{"compound": "NH2NH/Ru(10-15) precovered with dmpd at a density of 1.2 nm⁻²", "system": "1.69 nm² cell, dmpd: 2,4-dimethylpentadienyl", "method": "RPBE//rev-vdW-DF2", "remark": "the same calculation in rev-vdW-DF2 missed its lab check on clean surfaces", "formation energy with NH3(g) and H2(g) as reference states [eV]": 1.24}
{"compound": "monoclinic HfO2", "system": "niobium-on-hafnium substitution paired with a carbon-on-oxygen substitution (NbHf–CO), charge -2, spin 1/2, on the O site with 4 Hf at a mean 2.20 Å, about C1 symmetry, nucleus: Nb with 1 C at 1.99 Å and 6 O at 2.10 to 2.36 Å, part of the defect and with the most spin", "method": "DD-PBE0 on HSE06 geometries", "Voronoi atomic spin population ρ [electrons]": 0.744}
{"compound": "gaseous MoOCl(OEt)", "system": "name: chloro(ethoxo)oxomolybdenum", "method": "G0W0@ωB97X-D3(BJ)//ωB97X-D3(BJ)", "remark": "not checked against measurements", "binding energy of occupied level 1, counted from the highest, with levels of like energy grouped [eV]": 8.6, "binding energy of occupied level 2, counted from the highest, with levels of like energy grouped [eV]": 9.2, "binding energy of occupied level 3, counted from the highest, with levels of like energy grouped [eV]": 11.3, "binding energy of occupied level 4, counted from the highest, with levels of like energy grouped [eV]": 11.6, "binding energy of occupied level 5, counted from the highest, with levels of like energy grouped [eV]": 11.7, "binding energy of occupied level 6, counted from the highest, with levels of like energy grouped [eV]": 12.4}
{"compound": "amorphous InGaO_x (In/Ga = 1/5)", "system": "O atom (bonded to 3 Ga at 1.84 to 1.88 Å) (the higher in coupling of 2 such), quenched structure 6, no defects", "method": "r²SCAN with semicore states", "remark": "such values missed their lab check; a learned potential made the glass", "¹⁷O quadrupolar coupling constant C_Q [MHz]": 6.20}
{"compound": "short-circuited TiN(111)/HfO2(001)/TiN(111) capacitor with a polar Pca2_1 film and Ti-terminated electrodes", "system": "8 cation planes thick, rock-salt TiN strained to fit the film, abrupt single-domain model, polarization counted from cubic fluorite, with 1 O added for each outermost cation at its top interface, polarized away from the top interface, planes counted from the interface that the polarization points away from", "method": "r²SCAN+rVV10", "remark": "not checked against measurements", "N(EF) in cation plane 7 [per eV per cation]": 0.018, "N(EF) in cation plane 8 [per eV per cation]": 0.32}
{"compound": "α-quartz GeO2", "space_group": "P3121", "system": "magnesium-on-germanium substitution (MgGe), spin-polarized, total moment 4 μB at charge state +2 and 3 μB at charge state +1, not the lowest-energy structure but a metastable one at charge state +1", "method": "r²SCAN", "remark": "it has rearranged away from the named sites; the same atoms are lower as another defect; the spin is unsure; a real capture probably passes through an excited state; one charge would lose its carrier to a band; one vibration describes it poorly; from an extrapolated curve; such barriers missed their lab check, and real ones can be far lower", "classical hole trapping barrier from configuration-coordinate potential energy curves, defect charge +1 before capture [eV]": 0.67, "Marcus barrier for hole capture in charge state +1 [eV]": 0.40}
{"compound": "TaTiN2", "space_group": "I41/amd", "system": "sodium interstitial defect (Na_i), ordered alloy", "method": "optB86b-vdW on r²SCAN geometries", "remark": "not checked against measurements; it pushes an atom of Ti off its site", "heat of solution of Na from bulk sodium [eV]": 8.69}
{"compound": "V_O in a-In-Zn-O (In:Zn = 1:5)", "system": "150-atom supercell, sample 1", "method": "r²SCAN + transition-state theory", "remark": "a learned potential made the glass; not checked against measurements; corrected for the glass's own relaxation", "log10 of the pre-exponential factor of the diffusion coefficient in cm²/s, q = +2, from 100 to 400 °C": -0.4}
{"compound": "hexagonal La2O3", "space_group": "P-3m1", "system": "N on O's site, net spin 1 μB at charge +2 and 0 μB at charge +1", "method": "HISS + one-dimensional multiphonon theory with HSE06 coupling", "remark": "one charge is never the lowest (negative U); the host also self-traps holes; such values missed their lab check badly, and real capture can be far faster", "direct multiphonon hole capture cross-section at 300 K, charge state +1 [cm²]": 3e-21}
{"compound": "AlN(0001), with OH on three in four of the top Al atoms and H2O on the rest", "system": "O atom (bonded to Mo; accepting 2 H bonds from O; one of 2 alike) of intact adsorbed MoO2Cl2, coverage 1.00 per nm²", "method": "r²SCAN ΔSCF on r²SCAN+rVV10 geometries", "remark": "not checked against measurements; the slab has an unscreened polarization field; the surface is metastable, as it has a lower form; less sure, as electrons probably drifted into a level that the hole pulls down", "O 1s core-level shift (CLS) from the line of O bound to Mo in gas-phase MoO2Cl2 [eV]": -2.07, "core-hole screening part of the O 1s CLS relative to O bonded to Mo in an isolated MoO2Cl2 molecule [eV]": -1.35}
{"compound": "Ru(C6H6)(chd) adsorbed on Al/Ru-terminated RuAl(110)", "system": "chd: 1,3-cyclohexadiene", "method": "rev-vdW-DF2", "remark": "this method missed its lab check", "E_ads (negative if bound) [eV]": -1.12, "E_f [reference phases: Ru(s), CH4(g), H2(g)] [eV]": 12.64}
{"compound": "surface decomposition of CH3N(CH2)CH2CH2N(CH3)CH3* to CH3N(CH)CH2CH2N(CH3)CH3* + H* on the Al termination of Ni2Al3(10-11)", "method": "optB88-vdW//rev-vdW-DF2", "remark": "the same calculation in rev-vdW-DF2 missed its lab check; the barrier may be too low, as DFT didn't follow the whole path", "forward barrier Ea,fwd, referenced to the adsorbed reactant [eV]": 1.21}
{"compound": "unmodified copper (100)", "system": "ordered monolayer of the phosphonic acid C12H11O3P (R-PO(OH)2 → RPO3H* + ½ H2, R = biphenyl-4-yl), surface density 3.94 molecules per nm², 2 in each cell", "method": "BEEF-vdW on rev-vdW-DF2 geometries", "remark": "this kind of calculation missed its lab check; such changes were mostly too negative", "work function shift ΔΦ on coating [eV]": -1.18}
{"compound": "antiparallel bilayer of GaSe-type AlSe on GaSe in AbbA CbbC stacking", "system": "stacking sequence read from the bottom up, capital letters denote anions, lattice-matched by strain", "method": "optB86b-vdW", "remark": "not checked against measurements", "computed band gap [eV]": 1.6}
{"compound": "SiH2Cl adsorbed on Ni-terminated δ-Ni2Si(100) (axes b < a < c) precovered with 2.9 CH2CHCH2 per nm²", "system": "slab cell with a surface area of 1.05 nm²", "method": "RPBE//rev-vdW-DF2", "remark": "the same calculation in rev-vdW-DF2 missed its lab check on clean surfaces; the layer rearranges into a higher form than its reference, and a lower one may exist", "formation energy E_f with respect to gaseous SiH4, HCl and H2 [eV]": -1.00, "change in adsorbate binding energy from the clean surface (positive = weakened, negative = strengthened) [eV]": 0.93}
{"compound": "(Be, Si)-codoped w-GaN with Be on 4.17% and Si on 4.17% of cation sites", "system": "zero external stress, single Ga44Be2Si2N48 SQS cell, lowest-lying free (unconstrained) switching path found, 48-f.u. cell", "method": "r²SCAN+rVV10", "remark": "not checked against measurements", "transition-state energy for polarization switching, relative to the initial polar state [meV per formula unit]": 117.8}
{"compound": "bare alpha-Al2O3(1-102)", "system": "recoil ejection of O from the surface, T = 0 K, cell area A = 1.22 nm², E_recoil = 13.66 eV, outward and ⊥ surface, O bound to 4 substrate Al atoms, height −0.92 Å relative to the topmost atom, single trajectory", "method": "r²SCAN molecular dynamics", "kinetic energy of O along the surface normal at t = 42.47 fs [eV]": 2.02, "kinetic energy of O along the surface normal at t = 54.51 fs [eV]": 1.24, "kinetic energy of O along the surface normal at t = 67 fs [eV]": 0.82, "kinetic energy of O along the surface normal at t = 84.7 fs [eV]": 0.54, "kinetic energy of O along the surface normal at t = 105.7 fs [eV]": 0.38}
{"compound": "Si₂Ge≡Si• centre near the HfO2/SiO2/Si0.5Ge0.5(001) interface, Si0.5Ge0.5 pseudomorphically strained to Si", "system": "0.5 Å into the Si0.5Ge0.5 from interface 1, the upper (001) face of Si0.5Ge0.5 against SiO2, total charge 0, reaction: Si• + H2 → Si-H + H", "method": "RPBE", "remark": "one path at one site in one model; the bonds that change differ from those named; the same calculation in HSE06 missed its lab check", "reaction energy referenced to isolated reactants, with the products fully separated [eV]": 1.27}
{"compound": "magnesium and germanium co-doped zinc blende GaN, 25 at.% Mg and 25 at.% Ge on the cation sublattice", "system": "no applied stress, one SQS realization with cell contents Ga24Mg12Ge12N48", "method": "LDA", "remark": "not checked against measurements", "a [Å]": 4.491}
{"compound": "Sc,V-codoped polar orthorhombic HfO2 (Pca2₁) with 6.25% Sc and 6.25% V on the cation sites", "system": "fully relaxed (zero stress), one Hf28Sc2V2O64 SQS realization, single ferroelectric domain, Voigt axes 1 ∥ long lattice vector and 3 ∥ P counted from fluorite", "method": "HSE", "remark": "not checked against measurements", "d33,f of a substrate-clamped film along the c axis [pm/V]": -4.84}
{"compound": "ordered Hf0.5Zr0.5O2", "space_group": "Pc", "system": "silver-on-hafnium substitution (AgHf), polar orthorhombic phase, Hf and Zr in alternate (001) planes, charge 0, spin 1/2, about C1 symmetry, nucleus: O with 1 Ag at 2.06 Å, 2 Zr at 2.15 to 2.31 Å and 1 Hf at 2.19 Å, 2.64 Å from the atom with the most spin", "method": "PBEsol on HSE06 geometries", "isotropic ¹⁷O hyperfine constant A_iso [MHz]": -4.66, "¹⁷O dipolar hyperfine coupling T (A∥ = a_iso + 2T) [MHz]": -2.98, "CQ(¹⁷O) [MHz]": -5.00, "Voronoi atomic spin population ρ [electrons]": 0.016}
{"compound": "Ge", "space_group": "Fd-3m", "system": "ordered alloy with beryllium at a site fraction x = 1/16 on the germanium sublattice, cell formula Ge15Be, SG R3m, charge 0, tensile axis [111], other σij = 0", "method": "r²SCAN", "dilatation at 15% applied strain in tension [%]": 10.0, "dilatation at 17.5% applied strain in tension [%]": 12.1, "dilatation at 20% applied strain in tension [%]": 14.1, "dilatation at 21.1% applied strain in tension [%]": 15.3, "dilatation at 22.5% applied strain in tension [%]": 16.6, "dilatation at 25% applied strain in tension [%]": 24.8}
{"compound": "amorphous In-Zn oxide (In:Zn = 5:1)", "system": "metal with the most spin at an O vacancy holding one H (charge 0; with one electron trapped on metals)", "method": "r²SCAN", "remark": "not checked against measurements; a learned potential made the glass; this method's Ga and In couplings were 30 to 70% too small in two measured radicals; the isotropic part lacks core polarization; such forms are almost never the stable ones; most sites may ionize in a larger cell; some sites ionize in HSE06; some sites have a separate and much higher structure than the next lower charge's", "¹¹⁵In A_iso, averaged over the 7 sites where that atom is In [MHz]": 2807, "isotropic hyperfine coupling constant (hfcc) of indium-115, minimum for the 7 sites in which that atom is indium [MHz]": 1218, "isotropic ¹¹⁵In HFCC (maximum over 7 sites with In as that atom) [MHz]": 4160, "¹¹⁵In isotropic hyperfine constant a_iso, 1σ over 7 sites where that metal is In [MHz]": 1108}
{"compound": "α-cristobalite SiO2(101) slab with 4.9 single Si–OH groups per square nanometer of surface", "system": "reaction Si-O-H* + SiMe3(NMe2) → Si-O-SiMe3* + HNMe2 (next cycle's ligand exchange; following O-H* + SiCl4 → O-SiCl3* + HCl and then O-SiCl3* + H2O → O-SiCl2(OH)* + HCl and then O-SiCl2(OH)* + H2O → O-SiCl(OH)2* + HCl and then O-SiCl(OH)2* + H2O → O-Si(OH)3* + HCl; the grafted Si is bonded to one O of the surface), A_cell = 1.63 nm²", "method": "HSE06-D3(BJ)//r²SCAN+rVV10 with a CCSD(T) cluster correction", "remark": "not checked against measurements", "adsorption energy prior to reaction (negative values indicate binding) [eV]": -1.00, "reaction energy with reactants and products at infinite separation [eV]": -1.03, "relative energy of the adsorbed product state before desorption (separated reactants = 0) [eV]": -1.35, "ΔE for desorption of the volatile product [eV]": 0.32}
{"compound": "Br/Pd(111) with 11.4 Br atoms nm⁻² adsorbed on the originally clean surface", "system": "removal of one surface atom as PdBr2(g), 0.79 nm² slab cell", "method": "RPBE//r²SCAN+rVV10", "remark": "not checked against measurements; a rebuilt layer, which a real surface needn't reach; an upper bound; its electronic state is in doubt; r2SCAN+rVV10's magnetism here may be an artefact", "energy of removal at the most favourable site found, using surface ligands where any are needed [eV]": 1.34}
{"compound": "baddeleyite (ZrO2)", "system": "nitrogen interstitial defect (N_i), spin-polarized, total moment 0 μB at charge state +5 and 1 μB at charge state +4, not the lowest-energy structure but a metastable one at charge state +5", "method": "HSE", "remark": "a lower electronic state was found; one charge is never the lowest (negative U); an unsure charge correction; the host also self-traps holes; such barriers missed their lab check, and real ones can be far lower", "classical hole trapping barrier from configuration-coordinate potential energy curves, defect charge +4 before capture [eV]": 0.25, "Marcus barrier for hole capture in charge state +4 [eV]": 0.21}
{"compound": "β-Ga2O3", "space_group": "C2/m", "system": "lithium-on-gallium substitution paired with an indium-on-gallium substitution (LiGa–InGa), charge -1, spin 1/2, on the Ga site with 4 O at a mean 1.84 Å and the Ga site with 6 O at a mean 2.00 Å, about C1 symmetry, nucleus: In with 6 O at 2.06 to 2.21 Å, part of the defect, 2.17 Å from the atom with the most spin", "method": "r²SCAN on HSE06 geometries", "NQCC of ¹¹⁵In [MHz]": 151, "Voronoi atomic spin population ρ [electrons]": -0.005}
{"compound": "cubic GaAs", "system": "zinc-on-gallium substitution paired with an oxygen-on-arsenic substitution (ZnGa–OAs), lowest-energy configuration for each charge state", "method": "r²SCAN", "relaxation volume in charge state 0 [Å^3]": -17.0, "slope of the defect formation energy versus biaxial strain in the (001) plane (tensile positive) for charge state 0 [meV/%]": 88, "lowest slope of formation energy vs. tensile strain among defect orientations, uniaxial stress along [110], charge 0 [meV/%]": 15, "strain derivative of the defect formation energy for uniaxial stress along [110] (tensile strain positive), charge state 0, maximum over defect orientations [meV/%]": 71}
{"compound": "gaseous Te(SMe)2", "system": "name: bis(methanethiolato)tellurium", "method": "G0W0@ωB97X-D3(BJ)//ωB97X-D3(BJ)", "remark": "not checked against measurements", "binding energy of occupied level 2, counted from the highest, with levels of like energy grouped [eV]": 9.2, "binding energy of occupied level 3, counted from the highest, with levels of like energy grouped [eV]": 11.0, "binding energy of occupied level 4, counted from the highest, with levels of like energy grouped [eV]": 11.2, "binding energy of occupied level 5, counted from the highest, with levels of like energy grouped [eV]": 12.5, "binding energy of occupied level 6, counted from the highest, with levels of like energy grouped [eV]": 13.3, "binding energy of occupied level 7, counted from the highest, with levels of like energy grouped [eV]": 15.0}
{"compound": "diamond cubic Si", "system": "substitutional bismuth dopant paired with a substitutional gold dopant (BiSi–AuSi), charge +1, spin 3/2, about C3v symmetry, nucleus: Si with 3 Si at 2.34 Å and 1 Au at 2.41 Å, 2.41 Å from the atom with the most spin, mean of 3 alike", "method": "DD-PBE0 on HSE06 geometries", "remark": "the ground state is unsure", "Voronoi atomic spin population ρ [electrons]": 0.264}
{"compound": "amorphous In-Ga-Zn oxide (In:Ga:Zn = 5:1:6)", "system": "In atom (bonded to 6 O; 3.81 Å from the defect) at an O vacancy holding one H (charge +1; as H on metal; the missing O was bonded to 3 In; nearest metals In at 2.1 Å, In at 2.3 Å, In at 2.5 Å, Zn at 3.4 Å and In at 3.5 Å)", "method": "LAK on r²SCAN geometries", "remark": "such values missed their lab check, which had only other elements; a learned potential made the glass", "QCC C_Q for In-115 [MHz]": 215}
{"compound": "the reaction N2H4* → 2 NH2* on Rh(211) precovered with 1.7 (Cp) per nm²", "system": "1.78 nm² cell", "method": "optB88-vdW//rev-vdW-DF2", "remark": "the same calculation in rev-vdW-DF2 missed its lab check on clean surfaces' barriers; the search may have missed a lower arrangement of the layer; the clean surface's cell may differ in width", "ΔETS relative to the clean surface (gas-phase reference for both) [eV]": 0.29}